First-principles data

HfCo2GeSi4 in Pm by PBE -> volume per atom 14.9 Å³ per atom